First-principles data

r2SCAN gives SnHf6Sb2 [P-62m] a states at Fermi level with spin-orbit coupling of 0.31 per eV per atom.